ZnVO3 (space group Pnma, #62), (001) face, 7.5 Å film | HSE06 hybrid DFT (remark: doubtful) | electron affinity (EA): 5.27 eV